Computed values

When a F interstitial (F(i)) in orthorhombic Sb2Se3 [Pnma, #62] is calculated with DD-RSH-CAM, the distance from the F atom to its nearest neighbour, Sb (charge +1) is 1.98 Å and the distance from the F atom to its nearest neighbour, Sb (charge -1) is 2.04 Å.